Calculated properties

tetragonal Hf7Fe6Ge6H8 in I4/mmm; r²SCAN (remark: the magnetic order is undecided); magnetization M: 0.2 Bohr magnetons per atom
Y3MnO6 in P-1; r²SCAN+U; magnetization M: 0.0 Bohr magnetons per atom
orthorhombic Ba2Ge2Bi in Pmn21; r²SCAN; magnetization M: 0.0 Bohr magnetons per atom
trigonal TiGeMoS4 in P321; r²SCAN+rVV10; magnetization M: 0.0 Bohr magnetons per atom
RaAg2Au4 in P42/mnm; r²SCAN; magnetization M: 0.0 Bohr magnetons per atom
tetragonal Y2Sc2ZrP3 in P4/nmm; r²SCAN+rVV10; magnetization M: 0.0 Bohr magnetons per atom
monoclinic Cr(BF4)F2 in C2/m; r²SCAN+U; magnetization M: 0.0 Bohr magnetons per atom
hexagonal Ta2Co3Ge in P63/mmc; r²SCAN; magnetization M: 0.0 Bohr magnetons per atom
hexagonal LaCo3Ga2 in P6/mmm; r²SCAN; magnetization M: 0.0 Bohr magnetons per atom
orthorhombic W2Mo2Mn in Cmme; r²SCAN (remark: the magnetic order is undecided); magnetization M: 0.0 Bohr magnetons per atom
orthorhombic MgBeS2 in Pnma; r²SCAN+rVV10; magnetization M: 0.0 Bohr magnetons per atom
monoclinic Bi2CoSnO6 in P21; r²SCAN+U+rVV10; magnetization M: 0.0 Bohr magnetons per atom